Computed values

formula & system & method & remark & average distance between the defect Al atom and 3 neighboring O atoms [angstrom] \\
\hline
cubic Sc₂O₃ & Al_Sc-v_O, charge state +2, C1 symmetry & RPBE at r2SCAN's lattice & the structure may be metastable in r2SCAN & 1.877 \\